DFT results

| compound | symmetry | case | method | remark | result |
|---|---|---|---|---|---|
| baddeleyite (ZrO2) | - | Nb_Zr-Sr_Zr complex, charge 0, spin 1/2, about C1 symmetry, nucleus: O with 1 O at 2.09 Å and 4 Zr at 2.21 to 2.48 Å, 2.09 Å from the atom with the most spin | r²SCAN on HSE06 geometries | this charge is never the stable one; in a test radical the isotropic part was over 25% off the all-electron value | isotropic ¹⁷O hyperfine coupling a -97.4 MHz; axial ¹⁷O hyperfine coupling b (A∥ = a + 2b) -69.5 MHz |
| dissociation of adsorbed SiH3N(C(CH3)(NCH(CH3)2))(CH(CH3)2) into adsorbed iPr-amd and adsorbed SiH3 on Co/Si-terminated CoSi(100) | - | iPr-amd: N,N'-diisopropylacetamidinate | r²SCAN+rVV10//rev-vdW-DF2 | the same calculation in rev-vdW-DF2 missed its lab check; a lower, chelated state may have been missed; a lower path, on which other bonds change too, may exist; it probably has a faster way to split; the slab's lower magnetic state isn't used | activation barrier from the adsorbed reactant 1.77 eV |
| α-cristobalite SiO2(101) with a single-silanol density of 4.9 nm⁻² | - | band of the bend of OH bonded to Si (the higher in wavenumber of 2 such; one mode per cell) at the reacting site before the step In-O-H* + HfCl4 → In-O-HfCl3* + HCl (earlier: InMe3 binds at O-H and loses Me as CH4, then H2O replaces the grafted group's Me with OH, releasing CH4 (twice)), in-plane cell area of 1.6 nm² | r²SCAN+rVV10 | not checked against measurements | infrared intensity (per cell, field normal to the surface) 20 km/mol |
| Ni | Fm-3m | kink in the A step (close-packed, with a square microfacet) on the (111) surface, unreconstructed, from the vicinal (9 7 13) surface with kinks 6.1 Å apart and terraces 8.2 Å wide, mean over the Ni atoms with 10 neighbours within 2.94 Å | PBEsol | - | outward displacement from the bulk site (normal to the vicinal surface) 0.04 Å; mean change in its bond lengths from the bulk -0.1 %; centre of its occupied d states (relative to the Fermi level) -1.89 eV; atomic magnetic moment 0.67 μB |
| polar orthorhombic HfO2 (space group Pca2_1) with 6.25% of the cations replaced by Si and 6.25% by Ti | - | stress-free cell, one SQS of composition Hf28Si2Ti2O64, uniform +P to -P reversal, polar ↔ spacer layers | r²SCAN+rVV10 | the polar phase is strongly distorted | volume per cation site (at the transition state) 34.01 Å³; calculated band gap (at the transition state) 3.69 eV |
| clean RuAl(110) | - | C atom (bonded to O and Co, and to 2 Ru and Al of the surface; one of 2 alike) of intact adsorbed dicobalt hexacarbonyl tert-butylacetylene, surface coverage 1.00 nm⁻² | r²SCAN ΔSCF on r²SCAN+rVV10 geometries | not checked against measurements; partly dissociated, with a bond stretched by over 18%; at best metastable, as a reacted form is lower | core-level C 1s binding-energy shift (relative to C bonded to O and Co in gaseous CCTBA, a mean over 6 such atoms, after adding the adsorbate-free surface's work function) -3.14 eV; initial-state part of the C 1s shift (relative to C bonded to O and Co in gaseous CCTBA, a mean over 6 such atoms, after adding the adsorbate-free surface's work function) -0.14 eV; final-state (screening) part of the C 1s shift (relative to C bonded to O and Co in gaseous CCTBA, a mean over 6 such atoms, after adding the adsorbate-free surface's work function) -3.00 eV |
| (110) CuI | - | reaction Cu(py)2* + I* → Cu vacancy + CuI(py)2(g) (py = pyridine) at a top Cu atom (originally bonded to 3 I), surface area of 1.52 nm² per cell | ωB97M-V//r²SCAN+rVV10 | not checked against measurements; a state may be metastable; crowded by its periodic images; includes a rearrangement of the surface; the vacancy's form may be peculiar to r2SCAN+rVV10 | desorption energy of the etch product 3.18 eV |
| perovskite CaTiO3 with 1 Sc for Ti and 1 interstitial H in 8 formula units | - | lowest arrangement found, stress-free, space group P1, pseudocubic axes a ≤ b ≤ c | PBEsol on r²SCAN+rVV10 geometries | this method missed its lab check | optical permittivity along a 5.83; optical permittivity along b 5.57; optical permittivity along c 5.64 |
| (-111) HfF4 | - | ligand transfer F* + Si(CH3)4 → CH3* + SiF(CH3)3, which hands CH3 to a top Hf atom (originally bonded to 6 F), surface area of 1.78 nm² per cell | RPBE//r²SCAN+rVV10 | not checked against measurements | adsorption energy before reaction (negative if bound) 0.64 eV; reaction energy (from the separated reactants to the separated products) 0.81 eV; reaction energy (from the separated reactants to the adsorbed products, before desorption) 1.57 eV; desorption energy of the gaseous product -0.76 eV |
| isolated W adatom at the A step of stepped Ag(111) (square microfacet) | - | - | transition-state theory on PBEsol with r²SCAN+rVV10's prefactor | the same calculation in r2SCAN+rVV10 missed its lab check on barriers; the adatom is metastable, as it's lower once it enters or rearranges the surface | rate per path of hopping along the step's foot (25 °C) 11000 s⁻¹; rate per path of hopping along the step's foot (100 °C) 500000 s⁻¹; rate per path of hopping along the step's foot (250 °C) 4e+07 s⁻¹; rate per path of hopping along the step's foot (400 °C) 4.6e+08 s⁻¹ |
| gas-phase abstraction Cu(P(CH3)3)(acac) + O → Cu(P(CH2)(CH3)2)(acac) + OH | - | acac: acetylacetonate | r²SCAN-D4//ωB97X-D3(BJ) | the same calculation in ωB97M-V missed its lab check on transition metals' reaction enthalpies | reaction enthalpy at 298 K -47.2 kJ/mol |
| V_N defect in the interface region of Si3N4 on Si(001) | - | depth 0.5 Å in Si (interface 2), site coordinated by 3 Si | HSE06 | one site in one model; the carrier is trapped on other atoms nearby; its rebonding leaves an atom further out short of a bond; this method missed its lab check | mass-weighted displacement ΔQ between the charge states (+1/0) 2.3 amu^½ Å |
| m-HfO2 | - | Lu_Hf-Y_Hf complex, charge -1, spin 1/2, about C1 symmetry, nucleus: Lu with 7 O at 2.16 to 2.29 Å, part of the defect, 2.24 Å from the atom with the most spin | HSE06 | this charge is never the stable one; the isotropic part lacks core polarization | isotropic ¹⁷⁵Lu hyperfine coupling a -31.7 MHz; axial ¹⁷⁵Lu hyperfine coupling b (A∥ = a + 2b) 1.34 MHz |
| O-transfer step from adsorbed CH3O to the Rh(100) surface, CH3O* → CH3* + O* | - | - | harmonic transition-state theory on rev-vdW-DF2 | this method missed its lab check on barriers | log10 of the forward rate constant in s⁻¹ (200 °C) -1.4; log10 of the forward rate constant in s⁻¹ (300 °C) 1.2; log10 of the forward rate constant in s⁻¹ (400 °C) 3.0; log10 of the backward rate constant in s⁻¹ (300 °C, per site at unit coverages) -1.6 |
| NbC | Fm-3m | Ge migration by the vacancy mechanism, on Nb's site, paired with a vacancy of Nb | r²SCAN | not checked against measurements; activation energies built on it missed their lab check | migration barrier (in all three dimensions) 4.00 eV; top of the highest hop in which the guest moves (above the lowest guest-vacancy pair) 1.10 eV |
| monoclinic Hf0.5Zr0.5O2, space group P21/c, anion-doped with carbon (1.56% of anion sites) and containing 1.56% compensating oxygen vacancies | - | fully relaxed Hf16Zr16CO62 supercell, one special quasi-random structure | HSE06 on r²SCAN+rVV10 geometries | not checked against measurements | energy relative to the polar Pca21 phase -77.1 meV per formula unit |
| Ga-Zn-O in the amorphous phase (Ga:Zn at. ratio 2:1) | - | Ga atom (bonded to 4 O; 3.78 Å from the defect) at interstitial H (charge -1; as H on metal; nearest metals Ga at 1.7 Å, Ga at 1.8 Å, Zn at 2.7 Å, Zn at 3.0 Å and Ga at 3.1 Å) | r²SCAN | such values missed their lab check; a learned potential made the glass; usually not the lowest form at this charge | quadrupole coupling C_Q of ⁷¹Ga -16.2 MHz; field-gradient asymmetry η 0.77 |
| V_Ga near the SiO2/(1-100)-oriented GaN interface | - | 6.3 Å inside the GaN layer from interface no. 1, 4-fold N coordination | r²SCAN | one site in one model; one charge is only metastable; the defect moves or rebonds away from this site; a broken-symmetry spin state; the same calculation in HSE06 missed its lab check | transition level above valence band of GaN (+2/+1) -0.04 eV |
| bare C54-TiSi2(001) | - | surface Ti atom (bonded to 8 Si, and to I and Ti of the adsorbate; level with the adsorbate-free surface's top heavy atom; one of 2 alike) beside intact adsorbed TiI4, coverage 0.64 per nm² | r²SCAN on r²SCAN+rVV10 geometries | the thin slab distorts; the surface is metastable, as it has a lower form; partly dissociated, with a bond stretched by over 18% | Bader charge of Ti (ground state) 1.28 e; Bader charge of Ti (with the core hole, counting its charge) 0.87 e |
| Ir | Fm-3m, No. 225 | titanium atoms randomly occupying iridium lattice sites, N_defects/N_sites = 5.8/100 | PBEsol | - | density 21.6 g/cm³; volume change from the perfect crystal with as many sites (uncertain by 0.5 points or more) 0.1 % |
| MoB | I41/amd | (110) top surface, current along [1-10], single crystal with fully diffuse surfaces | r²SCAN + a Boltzmann size-effect model | not checked against measurements; its bulk resistivity comes from a calculation that missed its lab check | square-wire resistivity at 295 K (5 nm wide) 26.1 μΩ cm; square-wire resistivity at 295 K (10 nm wide) 19.0 μΩ cm; square-wire resistivity at 295 K (20 nm wide) 15.4 μΩ cm |
| GaAs | - | Sn_Ga-V_Ga complex, charge -1, spin 1/2, about C1 symmetry, nucleus: As with 4 Ga at 2.45 to 2.48 Å, 4.07 Å from the atom with the most spin, the higher in isotropic coupling's size of 2 such | HSE06 | probably depends on the cell's size; sensitive to the k-mesh; the isotropic part lacks core polarization; in a test radical the isotropic part was over 25% off the all-electron value | principal ⁷⁵As hyperfine value (smallest in size) 2.38 MHz; principal ⁷⁵As hyperfine value (middle in size) 3.38 MHz; principal ⁷⁵As hyperfine value (largest in size) 60.3 MHz |
| a shorted capacitor of tetragonal (P4mm) PbZr0.5Ti0.5O3 (001) between Pt(001) electrodes | - | 16 cation planes thick, ending in (Zr,Ti)O2 below and PbO above, ordered alloy, fcc Pt strained to fit the film, abrupt single-domain model, polarized toward the top interface | HSE06 band edges on the r²SCAN+rVV10 line-up | this method missed its lab check | electron barrier (interface that the polarization points away from) 1.74 eV; electron barrier (interface that the polarization points toward) 1.50 eV; hole barrier (interface that the polarization points away from) 1.80 eV; hole barrier (interface that the polarization points toward) 2.03 eV |
| Sc(OH)2(H2O)-OSc(OH)2(H2O) in an aqueous medium | - | reactant state, dash marks the bond to be attacked | ωB97M-V/SMD//B3LYP-D4 | - | Sc-O Wiberg bond order (bond to the leaving group) 0.47; intrinsic atomic orbital charge on the central Sc 1.46 e; intrinsic atomic orbital charge on the leaving O -0.84 e; HOMO energy -10.714 eV; LUMO energy (may be a diffuse state) 0.479 eV |
| aqueous cleavage of the Si-Ge bond of SiH2-Ge on an edge of a ten-atom cage cut from silicon and capped with H, as on a (100) face, with Si elsewhere (a cluster model of SiGe) by HF | - | microsolvated by 3 extra waters, 1 mol/L etchant, associative route, not the most favorable path found | ωB97M-V/SMD//B3LYP-D4 | this method missed its lab check; ωB97M-V's barriers for Ge and SiGe are far above those from measured etch rates | Gibbs energy barrier at 25 °C (largest rise from the reactants or any minimum reached first) 98.0 kJ/mol |
| Ti(OiPr)4 adsorbed on bare Al(111) | - | molecular adsorption, coverage 0.69 nm⁻² | vdW-DF2 | the same calculation in r2SCAN+rVV10 missed its lab check | adsorption energy (negative if bound) -1.31 eV |
| clean TiN(100) | - | C atom (in C4H10N; bonded to 2 H, N and C; one of 2 alike) of the adsorbed product of the step Ta(NtBu)(NEt2)3 → Ta(NtBu)(NEt2)2* + NEt2*, surface coverage 0.86 nm⁻² | RPBE ΔSCF on r²SCAN+rVV10 geometries | its lab check passed, but had no case like this; the product may have lower forms; the hole is probably overscreened in this small cell | core-level C 1s binding energy (from the Fermi level, calibrated to one measured line) 286.28 eV |
| α-Al2O3 | - | N_O-Cu_i complex, charge -1, spin 1/2, about C1 symmetry, nucleus: O with 4 Al at 1.81 to 2.08 Å and 1 Cu at 2.29 Å, 2.08 Å from the atom with the most spin | HSE06 | this charge is never the stable one | isotropic ¹⁷O hyperfine coupling a -149 MHz; axial ¹⁷O hyperfine coupling b (A∥ = a + 2b) -13.4 MHz; quadrupole coupling eQVzz/h of ¹⁷O 2.47 MHz; field-gradient asymmetry η 0.62; net spin on the atom (in its Voronoi cell) 0.094 electrons; net s spin on the atom (in its PAW sphere) 0.016 electrons |
| F⁻-induced Ga–O bond scission in the Ga2O3 model cluster GaCl2(H2O)-OGa(OH)2(H2O) in water | - | microsolvated by 3 extra waters, 1 mol/L etchant, metal binds the entering ligand first | ωB97M-V/C-PCM//B3LYP-D4 | this method missed its lab check; includes the metal's uptake of water; the metal may hold too few waters; forms with a further bridge, which can be much lower, were left out | Gibbs energy of the reactant complex relative to the separated reactants (25 °C) -18.4 kJ/mol; Gibbs energy of the first transition state relative to the separated reactants (Ga-F forms, 25 °C) -5.7 kJ/mol; Gibbs energy of the intermediate relative to the separated reactants (with the bond whole and a new group other than water on the metal, 25 °C) -42.1 kJ/mol; Gibbs energy of the second transition state relative to the separated reactants (Ga-O breaks, 25 °C) -19.3 kJ/mol; Gibbs energy of the product complex relative to the separated reactants (25 °C) -26.4 kJ/mol |
| In-Ga-Zn oxide (amorphous, 1:3:2 metal atomic ratio) | - | Ga atom (with a share of the trapped electrons; neighbours O at 1.88, 1.91, 2.03 and 2.16 Å; nearest metal Ga at 2.44 Å; 1.58 Å from the defect) at an O vacancy (charge 0; the missing O was bonded to 1 In and 2 Ga; nearest metals Ga at 1.6 Å, Ga at 1.8 Å, In at 2.5 Å, Ga at 3.0 Å and Zn at 3.2 Å) | r²SCAN | not checked against measurements; a learned potential made the glass; with the core hole its sign may differ | initial-state Ga 1s binding-energy shift (relative to its element's mean in the defect-free film) 0.15 eV; initial-state Ga 1s binding-energy shift (relative to the same atom without the defect) 0.21 eV |
| antipolar orthorhombic (Pbca) Hf0.25Zr0.75O2 doped with 6.25 cat.% Al, charge-compensated by oxygen vacancies on 1.56% of the O sites | - | fully relaxed Zr23Hf7Al2O63 supercell, one special quasi-random structure | HSE06 on r²SCAN+rVV10 geometries | not checked against measurements | highest filled level relative to the polar Pca21 phase's (aligned at the anions) -0.02 eV; lowest empty level relative to the polar Pca21 phase's (aligned at the anions) 0.13 eV |
| reaction dmap* → CH3N(CH3)CH2C(CH3)O* + H* on Al/Ni-terminated NiAl(110) precovered with 2.4 dmap per nm² | - | 1.64 nm² cell, dmap: 1-dimethylamino-2-propoxide | rev-vdW-DF2 | this method missed its lab check on clean surfaces' barriers; the layer has a lower arrangement that the search missed; the layer rearranges into a higher form than its reference, and a lower one may exist; it binds differently on the clean surface; the clean surface's cell may differ in width | energy of the transition state less that on the clean surface, both relative to the gas 1.00 eV |